| Compound | System | Functional | Remark | Result |
|---|---|---|---|---|
| amorphous InGaZnO4 (cooled at 270 K/ps) | Zn atom (bonded to 3 O and 1 H; to 4 O without the defect; 1.86 Å from the defect) at an O vacancy holding one H (charge +1; as H on metal; the missing O was bonded to 1 Ga and 3 Zn; nearest metals Ga at 1.8 Å, Zn at 2.1 Å, Zn at 2.3 Å, Zn at 2.8 Å and Zn at 2.9 Å) | HSE06 on r2SCAN geometries | such values missed their lab check; a learned potential made the glass | C_Q (e²qQ/h) of ⁶⁷Zn 35.4 MHz |
| amorphous In-Ga-Zn-O (In:Ga:Zn = 1:3:2) | Zn atom (bonded to 4 O at 1.89 to 2.07 Å), non-defective cell, melt-quench realization 2 | r2SCAN | such values missed their lab check; a learned potential made the glass | C_Q (e²qQ/h) of ⁶⁷Zn 21.8 MHz; ηQ 0.64 |
| a-InZnO (In:Zn = 1:3) | Zn atom (bonded to 4 O; 2.45 Å from the defect) at interstitial H (charge +1; as a hydroxyl; nearest metals Zn at 2.4 Å, Zn at 2.5 Å, Zn at 2.5 Å, Zn at 2.5 Å and In at 2.6 Å) | HSE06 on r2SCAN geometries | such values missed their lab check; a learned potential made the glass | C_Q (e²qQ/h) of ⁶⁷Zn 16.0 MHz |
| amorphous In-Ga-Zn-O (In:Ga:Zn = 3:1:2) | Zn atom (bonded to 4 O at 1.90 to 2.05 Å) (the higher in coupling of 2 such), non-defective cell, melt-quench realization 4 | r2SCAN with semicore states | such values missed their lab check; a learned potential made the glass | C_Q (e²qQ/h) of ⁶⁷Zn 24.8 MHz |